Simulation summary

Formula & Symmetry & Method & Result \\
\hline
monoclinic Ti2MoAl2 & C2/m & r2SCAN & closest Mo–Al contact distance 2.61 Å; closest Ti–Mo contact distance 2.66 Å \\
orthorhombic Rb2PdIBr3 & Amm2 & r2SCAN+rVV10 & Vzz(Rb) 1.44 ×10²¹ V/m²; η of the EFG at Rb 0.79; modulus of the rubidium nuclear quadrupole coupling e²Qq/h 4.65 MHz; Rb NQR frequency ν_NQR (highest line) 2.55 MHz; Vzz(I) 60.7 ×10²¹ V/m²; η of the EFG at I 0.09 \\
triclinic KZrF5 & P-1 & HSE06 & calculated minimum direct band gap 8.10 eV; calculated electronic band gap Eg with SOC included 8.10 eV \\
trigonal RbLiNbF6 & P-31c & r2SCAN & average QTAIM atomic volume of Rb 27.1 Å³; average QTAIM atomic volume of Li 2.9 Å³; average QTAIM atomic volume of Nb 10.7 Å³; average QTAIM atomic volume of F 16.6 Å³ \\